Formula, Symmetry, Case, Method, Remark, γ_surf [J/m2]
Ga2AlP2Sb, Imm2, "(100) surface, 8.0 Å film", DFT-r2SCAN, -, 0.71
Fe2Co2PtNi(11-20) surface, "P-3m1, No. 164", 8.1 Å thick film, DFT (LDA), doubtful: it includes the strain energy of another functional's geometry, 2.80
CaZrIr2Al(100) surface, "I-4m2, No. 119", 4.2 Å thick film, r2SCAN+SOC, doubtful: it includes the strain energy of another functional's geometry, 1.42
Ta4Mo(100) surface, "I4/m, No. 87", 18.2 Å thick film, DFT-r2SCAN, -, 3.04
VIr2Al8, Immm, "(001) surface, 5.5 Å film", DFT-HSE06, doubtful: it includes the strain energy of another functional's geometry, 2.23
Hf2S3(010) surface, "C2/m, No. 12", 5.3 Å thick film, HSE03, doubtful: it includes the strain energy of another functional's geometry, 0.62
MgYHgTl(110) surface, "F-43m, No. 216", 7.6 Å thick film, DFT-PBEsol, -, 0.83
La3NPSb(010) surface, "P2_1/m, No. 11", 12.9 Å thick film, DFT-PBEsol, -, 1.01
Ba2SrCl6(110) surface, "Immm, No. 71", 8.2 Å thick film, DFT-HSE06, -, 0.17
Mg4IrPdIn2(11-20) surface, "P-6m2, No. 187", 6.9 Å thick film, DFT-PBEsol, -, 1.08
Hf3ZrCN2(11-20) surface, "R3m, No. 160", 8.0 Å thick film, MACE-MPA-0 (machine-learned potential), -, 2.19
Ti4WCo3(110) surface, "P4/mmm, No. 123", 6.4 Å thick film, DFT-r2SCAN, -, 2.32
ZrWCoSi2(100) surface, "I-4m2, No. 119", 3.7 Å thick film, SevenNet-0 (machine-learned potential), -, 2.22
FeSeO(010) surface, "P2_1/c, No. 14", 5.2 Å thick film, DFT-r2SCAN, doubtful: it includes the strain energy of another functional's geometry, 0.33
PtNi2Ga(100) surface, "I-4m2, No. 119", 3.7 Å thick film, PET-OMat-S (machine-learned potential), -, 1.78
LaAgGa2Al(100) surface, "I-4m2, No. 119", 4.3 Å thick film, DFT-r2SCAN, -, 1.22